Calculated properties

r2SCAN+rVV10 gives the band of the bend of OH bonded to Al and Hf (one mode per cell) at the reacting site after the step O-H* + HfCl4 → O-HfCl3* + HCl on amorphous Al2O3 with 7.2 OH per nm² (1.1 nm² cell) (remark: one small patch, and a learned potential made the glass; other bonds also changed, which the equation doesn't show; the product may have lower forms) a fraction of the band's vibrational character from the assigned motion of 75 %.
r2SCAN+rVV10//rev-vdW-DF2 predicts that AlH2(N(CH3)2)* → AlH2* + N(CH3)2* on the Al-terminated NiAl(100) surface (remark: this method puts whole depositions too far uphill) has a reaction energy at infinite separation of the adsorbed species of 0.18 eV.